| Crystal | Symmetry | Method | Remark | Result |
|---|---|---|---|---|
| Y₂Ga₇ | C2/m | r2SCAN | - | calculated density 6.04 g/cc; energy relative to competing phases 99 meV per atom; energy of cohesion 3.55 eV per atom; density of states at the Fermi level 0.47 per eV per atom |
| AgTaO₃/PbTiO₃ heterojunction, strained to CaTiO₃ (001) | - | a dielectric-dependent hybrid + spin-orbit coupling | this method failed a lab check: barrier for electrons | CBO (PbTiO₃ − AgTaO₃) -0.195 eV |